Simulation summary

We ran r2SCAN meta-GGA on ZrNiAl [Pnma, No. 62] and found that its ρλ figure of merit along the worst transport axis is 24.2 ×10⁻¹⁶ Ω m².

We ran r2SCAN meta-GGA on YFe2AsN [Cmcm] and found that its ρλ figure of merit along the worst transport axis is 74.1 ×10⁻¹⁶ Ω m².

We ran r2SCAN meta-GGA on Fe₂Al [I4₁/amd, No. 141] and found that its ρλ figure of merit along the worst transport axis is 17.5 ×10⁻¹⁶ Ω m² and its spin polarisation of the current is 69 %.

We ran r2SCAN meta-GGA on Ag₃Au₈In [P2/m, No. 10] and found that its ρλ figure of merit along the worst transport axis is 12.2 ×10⁻¹⁶ Ω m².

When Ni₅RuPt₆ [Immm, No. 71] is calculated with r2SCAN meta-GGA, the ρλ figure of merit along the worst transport axis is 10.9 ×10⁻¹⁶ Ω m² and the spin polarisation of the current is 15 %.

We ran r2SCAN meta-GGA on MgNi2Al2 [P4/mbm] and found that its ρλ figure of merit along the worst transport axis is 15.0 ×10⁻¹⁶ Ω m².

We ran r2SCAN meta-GGA on Ni6Ge2As [P-62m] and found that its ρλ figure of merit along the worst transport axis is 23.6 ×10⁻¹⁶ Ω m².

We ran r2SCAN meta-GGA on La₂Co₂Cl [P-6m2, No. 187] and found that its ρλ figure of merit along the worst transport axis is 82.4 ×10⁻¹⁶ Ω m² and its spin polarisation of the current is -18 %.

We ran r2SCAN meta-GGA on Ti2Bi3Sb [Fmm2] and found that its ρλ figure of merit along the worst transport axis is 49.2 ×10⁻¹⁶ Ω m².

We ran r2SCAN meta-GGA on HfZrTiPd₄P₄ [Pm, No. 6] and found that its ρλ figure of merit along the worst transport axis is 254 ×10⁻¹⁶ Ω m².

We ran r2SCAN meta-GGA on LaCo₂Zn₂ [C2/m, No. 12] and found that its ρλ figure of merit along the worst transport axis is 32.0 ×10⁻¹⁶ Ω m².

When CaCu₅Ga₂ [Immm, No. 71] is calculated with r2SCAN meta-GGA, the ρλ figure of merit along the worst transport axis is 14.2 ×10⁻¹⁶ Ω m².

We ran r²SCAN+U on chromium(IV) oxide (CrO₂) [Pnma, No. 62] and found that its ρλ figure of merit along the worst transport axis is 109 ×10⁻¹⁶ Ω m² and its spin polarisation of the current is 100 %.

We ran r2SCAN meta-GGA on CrFeCoNi [Pm, No. 6] and found that its ρλ figure of merit along the worst transport axis is 17.9 ×10⁻¹⁶ Ω m² and its spin polarisation of the current is 60 %.

We ran r2SCAN meta-GGA on CuNiPtS₄ [Imma, No. 74] and found that its ρλ figure of merit along the worst transport axis is 62.9 ×10⁻¹⁶ Ω m² and its spin polarisation of the current is 100 %.

When LaIrAl [Pbcm] is calculated with r2SCAN meta-GGA, the ρλ figure of merit along the worst transport axis is 59.4 ×10⁻¹⁶ Ω m².

When Rh₂VTe₆ [C2/m, No. 12] is calculated with r²SCAN+rVV10, the ρλ figure of merit along the worst transport axis is 63.3 ×10⁻¹⁶ Ω m².

When HfNbZn₆ [P4/mmm, No. 123] is calculated with r2SCAN meta-GGA, the ρλ figure of merit along the worst transport axis is 20.2 ×10⁻¹⁶ Ω m².

We ran r2SCAN meta-GGA on PtCu₄Zn₄ [I4/mmm, No. 139] and found that its ρλ figure of merit along the worst transport axis is 8.70 ×10⁻¹⁶ Ω m².

We ran r2SCAN meta-GGA on Zr2NbAl [P4/mmm] and found that its ρλ figure of merit along the worst transport axis is 22.1 ×10⁻¹⁶ Ω m².

When Y₂Ni₄PdGa₃ [P-4m2, No. 115] is calculated with r2SCAN meta-GGA, the ρλ figure of merit along the worst transport axis is 24.4 ×10⁻¹⁶ Ω m².

When PdGa₂Al₈ [C2/m, No. 12] is calculated with r2SCAN meta-GGA, the ρλ figure of merit along the worst transport axis is 9.87 ×10⁻¹⁶ Ω m².

When Ti₄NbCo₅ [P4/mmm, No. 123] is calculated with r2SCAN meta-GGA, the ρλ figure of merit along the worst transport axis is 22.8 ×10⁻¹⁶ Ω m² and the spin polarisation of the current is 35 %.

When Ba₂Pd₇ZnP₃ [I-4m2, No. 119] is calculated with r2SCAN meta-GGA, the ρλ figure of merit along the worst transport axis is 57.7 ×10⁻¹⁶ Ω m².